First-principles data

We ran r2SCAN+rVV10 on SrHf(BO₃)₂ [R-3] and found that its heat of formation is -3.24 eV per atom.
We ran r2SCAN+rVV10 on SbO(PO₄) [C2/c] and found that its net magnetic moment μ is 0.00 Bohr magnetons per atom.
When NbN on a seven-monolayer aluminum nitride film on GaN strained by +0%, with indium in channel plane 4 is calculated with PBE (remark: planes in order from the GaN), the mean energy barrier height is 1.61 eV, the buckling of the flattest nitride plane is 0.58 angstrom and the depth of the channel electron gas is 7.91 angstrom.
When K₂S [Fm-3m] is calculated with DFT (r2SCAN), the bulk modulus B0 is 20 GPa.
When BaSrMgGe2 [Amm2] is calculated with DFT (r2SCAN), the net magnetic moment μ is 0.00 Bohr magnetons per atom.
When La₂BeTiO₆ [R-3] is calculated with DFT (r2SCAN), the net magnetic moment μ is 0.00 Bohr magnetons per atom.
We ran the study of doping limits (r2SCAN, against HSE06's band edges) on HgSb₂O₆ [P-31m] and found that its p-type pinning level E_pin − E_VBM is 2.02 eV and its n-type dopability limit below the conduction-band minimum (CBM) is -1.20 eV.
When PrCo₂B₂ [I4/mmm] is calculated with DFT (r2SCAN), the heat of formation is -0.44 eV per atom.